Simulation summary

r2SCAN+rVV10 on rescaled r2SCAN geometries predicts that He trapped at a vacancy of Ni in Ni3Al (Pm-3m) (He next to 4 Al and 8 Ni, including the vacancy's formation, He taken from He gas, removed Ni referred to the pure element) (remark: not checked against measurements; run without spin, though r2SCAN would give the crystal moments) has a solution energy E_sol excluding zero-point energy of 3.81 eV and a dissolution energy with r2SCAN zero-point correction of 3.90 eV. r2SCAN+rVV10 on r2SCAN geometries gives an excess Mn atom dissolved in methylated organosilicate (SiCOH), one –CH3 per Si (defect charge +1, EF at mid-gap, mean over cells (lowest-energy site in each)) (remark: not checked against measurements; the glass is a bond-switching model) an E_sol (ref. bulk Mn) of 2.27 eV and a solution energy relative to a free Mn atom of -1.18 eV. optB86b-vdW on r2SCAN geometries gives Li on Au's site in Au (Fm-3m) (remark: not checked against measurements) a dissolution energy of Li, referenced to bulk Li of -1.35 eV. r2SCAN meta-GGA predicts that interstitial In in amorphous CaMgSi₂O₆ (defect charge +2, EF at mid-gap, mean over cells (lowest-energy site in each)) (remark: not checked against measurements; a learned potential made the glass) has an E_sol (ref. bulk In) of 1.46 eV and a solution energy relative to a free In atom of -0.94 eV. optB86b-vdW on r2SCAN geometries gives a Co(C) center in HfC (hafnium carbide) (Fm3̄m) (remark: not checked against measurements) a solution energy of Co relative to bulk Co and diamond of 4.80 eV. r2SCAN meta-GGA gives a Feᵢ center in Ta (Im3̄m) (remark: not checked against measurements) a dissolution energy of Fe, referenced to bulk Fe of 3.10 eV. RPBE on rescaled r2SCAN geometries gives Cl at a vacancy trap site in Hf (P6₃/mmc) (vacancy creation plus Cl insertion from a Cl₂ gas reservoir, Cl–Hf coordination number 5) (remark: not checked against measurements) a solution energy E_sol excluding zero-point energy of 1.04 eV and a dissolution energy with r2SCAN zero-point correction of 1.08 eV. optB86b-vdW on r2SCAN geometries predicts that a Ni(Ti) center in Ru-Ti compound RuTi (Pm3̄m) (chemical potentials bounded by the elemental phases or spontaneous vacancy formation, competing compounds not considered) (remark: not checked against measurements) has a solution energy of Ni under Ru-rich conditions, relative to bulk Ni of 0.56 eV and a solution energy of Ni under Ti-rich conditions, relative to bulk Ni of 2.09 eV.